* edgarbaileyite (Hg₆Si₂O₇), -0.5% uniaxial strain along [010]: PBE hole mass (harmonic mean over directions) 0.677 m_e